calcite LuBO3 in R-3c by PBEsol, quasi-harmonic to first order → c-axis coefficient of thermal expansion α_c at 300 K calculated with PBEsol 12.6 ppm/°C; vs measured: linear thermal expansion coefficient 13 10⁻⁶/K (calcite, along c)